DFT results

Compound; Space group; Case; Method; Remark; Result
intermetallic Au₅AgZn₄ (1 1 0) surface; P4/mmm, tetragonal; t_film = 8.6 Å; N12; doubtful: it includes the strain energy of another functional's geometry; surface energy 1.0 J/m²
Sn₅SSe₄ (1 1 0) surface; I4/mmm, tetragonal; t_film = 11.8 Å; LDA; -; computed smallest direct gap 0.634 eV
intermetallic RhPd₂In₄; I4/mmm, tetragonal; point defect V_{Pd}⁰, 28 atoms per supercell; r2SCAN; -; "mean outward shift of the defect site's first shell of neighbours -0.035 Å; largest shift of a host atom 0.040 Å"
intermetallic Ag₂Au₂Sn; Cm, monoclinic; -; PBEsol; -; "density of states within about 0.4 eV of the Fermi level 0.286 states/eV per atom; shear modulus (Hill average) 24.55 GPa; Young's modulus (Hill average) 68.98 GPa; energy of mixing from Ag4Sn and Au4Sn in the I4/m structure -36.38 meV/atom; Poisson's ratio (Hill average) 0.405; longitudinal speed of sound in a polycrystal 3.372 km/s"
YPdBC (1 0 0) surface; P4/nmm, tetragonal; t_film = 11.1 Å; BEEF-vdW; -; density of states within about 0.2 eV of the Fermi level 0.247 states/eV per atom
In₃Ga₅P₅As₃; Pmm2, orthorhombic; point defect V_{P}⁰ (site 1 of 5), pure-element reservoirs, 32-atom supercell; PBEsol; -; formation energy 2.6 eV
indium chromium oxide (InCrO₃); Pnma, orthorhombic; (1 0 0) surface, t_film = 10.7 Å; vdW-DF2; not the ground state; magnetic moment 0.6 μB per atom
CdZn₄S₂Te₃ (112̄0) surface; R3m, rhombohedral; t_film = 4.2 Å; HISS+SOC; -; computed band gap 3.6 eV
Al₈C₃N₄; R3̄m, rhombohedral; -; OFR2; -; density of states within about 0.4 eV of the Fermi level 0.089 states/eV per atom
CrRu3; Imm2; (100) surface, 4.0 Å film; r2SCAN+rVV10; doubtful: a missing or small moment may come from starting with too little spin, or none; work function 4.4 eV
AlSiO₃; P3̄1m, trigonal; -; PBEsol; -; volume 11 Å³ per atom
tungsten rhenium sulfide (WReS₄); P1̄, triclinic; 2D sheet, 2-layer-thick film; r2SCAN; -; electron affinity 5.8 eV
AlB2-type YB2; P6/mmm; (10-11) surface, 20.5 Å film; HSE06; doubtful: it includes the strain energy of another functional's geometry; surface energy 1.9 J/m²
K₂Na₂SSe; P4mm, tetragonal; point defect Se_{S}⁰, 48 atoms per supercell; HSE06; -; largest shift of a host atom 0.095 Å
Li₂SO₄; Cmcm, orthorhombic; point defect V_{S}⁰, 42 atoms per supercell; HISS; -; "computed widest gap near the Fermi level 6.710 eV; computed gap between filled and empty levels 6.710 eV"
W₃VS₄Se₄; P3m1, trigonal; point defect v_{Se}⁰ (site 3 of 4), 36 atoms per supercell; r2SCAN+D3(BJ); -; "mean outward shift of the defect site's first shell of neighbours -0.091 Å; largest shift of a host atom 0.101 Å"